Calculated properties

formula	symmetry	system	method	remark	result
rhombohedral TiHfCN	R3m, No. 160	neutral C vacancy, simulation box of 28 atoms	optB88-vdW	-	density of states within about 0.4 eV of the Fermi level 0.305 states/eV per atom
monoclinic ordered Hf0.6Zr0.4N	C2/m, No. 12	neutral N self-interstitial, simulation box of 30 atoms	DFT (LDA)	-	density of states within about 0.4 eV of the Fermi level 0.263 states/eV per atom
rhombohedral Ti2CN	R-3m, No. 166	neutral Ti vacancy (next to 6 C), simulation box of 32 atoms	r²SCAN+rVV10	-	density of states within about 0.4 eV of the Fermi level 0.263 states/eV per atom
tetragonal Ta4Zn5	I4/mmm, No. 139	Ag substituting for Zn (12-fold site), 6.67% Ag doping	vdW-DF-cx	-	density of states within about 0.4 eV of the Fermi level 0.516 states/eV per atom
rhombohedral Zr2CSe	R-3m, No. 166	-	DFT (PBEsol)	doubtful	density of states within about 0.4 eV of the Fermi level 0.312 states/eV per atom
Si7C	R3	As substituting for C, 1 in 4	RPBE	-	density of states within about 0.4 eV of the Fermi level 0.188 states/eV per atom
LiCo3Fe3SiGe3	R3m	-	rSCAN	-	density of states within about 0.4 eV of the Fermi level 0.599 states/eV per atom; spin polarisation near the Fermi level -37.24 %; largest spin moment on one atom 2.489 μB
orthorhombic VHf2NbC4	Pmmm, No. 47	N substituting for C (next to 4 Hf and 2 V), 6.25% N doping	vdW-DF-cx	-	density of states within about 0.4 eV of the Fermi level 0.351 states/eV per atom
HfZr2CN2	P-3m1	B substituting for C, 1 in 4	DFT (PBEsol)	-	density of states within about 0.4 eV of the Fermi level 0.273 states/eV per atom
Ag2GeO3	Pmmn	-	DFT (PBE)	doubtful	density of states within about 0.4 eV of the Fermi level 0.106 states/eV per atom
orthorhombic TaSi4C5	Imm2, No. 44	P substituting for Si (site 2 of 2), 25% P doping	DFT (PBEsol)	-	density of states within about 0.4 eV of the Fermi level 0.235 states/eV per atom
monoclinic ordered Sn0.4Si0.6	Cm, No. 8	-	DFT (PBE)	-	density of states within about 0.4 eV of the Fermi level 0.135 states/eV per atom
tetragonal RuNiSi4	P4/mmm, No. 123	Mn substituting for Ru, on 1 of 4 sublattice sites	DFT (PBE)	-	density of states within about 0.4 eV of the Fermi level 0.422 states/eV per atom; spin polarisation near the Fermi level -11.28 %; net spin moment of the cell 1.161 μB; largest spin moment on one atom 1.104 μB
tetragonal YCo2Ge2	I4/mmm, No. 139	neutral Y vacancy, simulation box of 25 atoms	DFT (LDA)	doubtful: the average over energy may be far from the value at the Fermi level itself, and can even change the other way	density of states within about 0.4 eV of the Fermi level 0.664 states/eV per atom
rhombohedral ordered Sn0.25Ge0.75	R3m, No. 160	In substituting for Sn, 14.3% In doping	DFT (r2SCAN)	-	density of states within about 0.4 eV of the Fermi level 0.139 states/eV per atom
TaNb3As2P2	Cm	-	r²SCAN+rVV10	-	density of states within about 0.4 eV of the Fermi level 0.232 states/eV per atom
orthorhombic Mo3GeSi5	Fmm2, No. 42	Al substituting for Si (next to 3 Ge, 5 Mo and 2 Si), on 1 of 15 sublattice sites	DFT (PBEsol)	-	density of states within about 0.4 eV of the Fermi level 0.215 states/eV per atom
tetragonal HfAgGe	I4/mmm, No. 139	neutral Hf self-interstitial, simulation box of 30 atoms	DFT (PBE)	-	density of states within about 0.4 eV of the Fermi level 0.353 states/eV per atom
Li2Zn	Cm	neutral Li vacancy (site 2 of 2), 27-atom cell	PBE+D3(BJ)	-	density of states within about 0.4 eV of the Fermi level 0.389 states/eV per atom
1T-titanium disulfide	-	-	DFT (r2SCAN)	doubtful: the average over energy may be far from the value at the Fermi level itself, and can even change the other way	density of states within about 0.4 eV of the Fermi level 0.128 states/eV per atom
TaC	I4/mmm	N substituting for C, under -2% of biaxial strain in the (001) plane, 1 in 16	DFT (PBE)	doubtful: the k-mesh, or the interpolation on it, may be too coarse	density of states within about 0.4 eV of the Fermi level 0.294 states/eV per atom
tetragonal RbLaRu2O6	P4/mmm, No. 123	-	DFT (PBE)	-	density of states within about 0.4 eV of the Fermi level 0.662 states/eV per atom; spin polarisation near the Fermi level 3.24 %
hexagonal niobium diselenide (NbSe2)	P63/mmc, No. 194	neutral H at an interstitial site, simulation box of 24 atoms	GFN1-xTB (tight binding)	-	density of states within about 0.4 eV of the Fermi level 0.868 states/eV per atom
rhombohedral TiTaCN	R3m, No. 160	-	optB86b-vdW	-	density of states within about 0.4 eV of the Fermi level 0.333 states/eV per atom